DFT results

Compound  Symmetry  System  Theory  Remark  Energy of formation [eV per atom]  measured
BaTiAs₂  Cmcm  -  DFT (r2SCAN)  -  -1.15  -
IrPtNi₂Al₄  I4mm  -  hybrid DFT (HSE06)  -  -0.91  -
Mg₄PdAu₂  R3̄m  -  r2SCAN+SOC  doubtful: it includes the strain energy of another functional's geometry  -0.63  -
C10H6Br2CuI4N2  P-1  -  optB88-vdW  doubtful: it includes the strain energy of another functional's geometry  -0.03  -
1T-NbSe₂  P3̄m1  -  rev-vdW-DF2  -  -0.85  -
Pd₅Cu₃  P6₃/mcm  -  MACE-MPA-0 (machine-learned potential)  -  0.02  -
Co₃C  R3̄c  -  PET-OMat-S (machine-learned potential)  -  0.12  Co3C (Pnma): formation enthalpy 16.511 kJ/mol (298 K)
ordered In₀.₅Ga₀.₅S  P3m1  -  DFT (LDA)  -  -0.66  -
ordered Zr₀.₅Ti₀.₅TaN₂  Pmm2  -  DFT (PBEsol)  -  -1.58  -
ordered AgAl₀.₅Ga₀.₅O₂  R3̄m  -  DFT (LDA)  -  -1.93  -
monoclinic NaSbS2  C2/c  started as C2/c  DFT (PBEsol)  -  -0.72  -
TaRu₇  Fm3̄m  -  mBEEF  -  -0.04  -
Ti₃Ag₃Au  Cmcm  Cmcm configuration, 44% heteroatomic pairs  DFT (PBEsol)  -  -0.16  -
MnAg4Sn  R3m  -  DFT (r2SCAN)  -  0.15  -
V₃GaC₂  P6₃/mmc  -  DFT (PBEsol)  -  -0.61  -
TaW₃S₅Te₃  P3m1  -  r2SCAN+D3(BJ)  -  -0.66  -